- thermal ALD of Ru on Ru(0001) from Ru(Me-amd)2(CO)2, then O2, then H2, doses: 10 Pa for 2 s then 100 Pa for 10 s then 100 Pa for 10 s, with 5 s purges, Me-amd: N,N'-dimethylacetamidinate: a mean-field microkinetic model on rev-vdW-DF2 (worse than guessing on published processes) (remark: this model missed its lab check; the model has no sink for the precursor's carbon, so any that stays limits growth; the precursor may go on decomposing, so the real window may end far lower; the film may be impure) ALD window start temperature (temperature scan 50 to 400 °C) 175 °C
- deposition of rhodium on Rh(111) by thermal ALD cycles of Rh(CF3COCHCOCF3)(CO)2/O2/NH3, doses: 10 Pa for 2 s then 100 Pa for 10 s then 100 Pa for 10 s, with 5 s purges, hfac: hexafluoroacetylacetonate: a mean-field microkinetic model on optB88-vdW//rev-vdW-DF2 (worse than guessing on published processes) (remark: this model missed its lab check; the model has no sink for the precursor's carbon, so any that stays limits growth) ALD window start temperature (temperature scan 50 to 400 °C) 350 °C